DFT results

- Ti$_3$InN (space group Pm-3m), Sn$_\text{Ti}$, dopant: Sn, 4.17%: DFT (PBEsol) computed energy gap between occupied and unoccupied states 0.000 eV
- MnFe3Ni (space group I4mm), (110) surface, 3.9 Å film: PET-OMat-S (machine-learned potential) specific surface energy 2.25 J m-2
- Zn$_2$SSe (space group Pmn2$_1$): HSEsol computed band-gap energy 2.65 eV
- (001) AmI$_2$ surface (space group P2$_1$/c), 11.4-Å-thick slab: HSE06 hybrid DFT (remark: doubtful: it includes the strain energy of another functional's geometry) specific surface energy 0.26 J m-2
- NaAgTeI6 (space group R3): rVV10 ΔH$_f$ -0.75 eV/atom
- NbV$_5$W$_4$ (space group P4/mmm): N12 electronic density of states near the Fermi level (within about 0.2 eV) 1.052 states/eV per atom
- Ta3V3Rh2 (space group R32), (10-10) surface, 10.0 Å film: r2SCAN+SOC electronic density of states near the Fermi level (within about 0.2 eV) 1.065 states/eV per atom
- Heusler-type Mn$_3$Si, Na$_\text{Si}$, 1 in every 8 substituted: r2SCAN meta-GGA unit-cell parameter a 5.944 Å, doped-site bond distance d$_{avg}$, averaged over the 8 nearest neighbours 2.708 Å, volume change per atom 21.52 %
- Ba$_2$PbRuO$_6$ (space group I4/m), V$_\text{O}^{×}$ (6-fold site), supercell size: 30 atoms: r2SCAN meta-GGA electronic density of states near the Fermi level (within about 0.4 eV) 0.129 states/eV per atom, spin polarization near E$_F$ 42.48 %, total spin magnetic moment of the cell 8.597 Bohr magnetons, largest single-site spin moment (m$_{max}$) 1.791 Bohr magnetons
- (11-20) CsYCdBr$_6$ surface (space group P312), 10.7-Å-thick slab: DFT (PBEsol) specific surface energy 0.17 J m-2
- V$_{13}$Mo$_3$ (space group Amm2): WC electronic density of states near the Fermi level (within about 0.4 eV) 1.369 states/eV per atom
- V2W (space group P-3m1), (10-10) surface, 7.3 Å film: v2-sregTM electronic density of states near the Fermi level (within about 0.2 eV) 1.242 states/eV per atom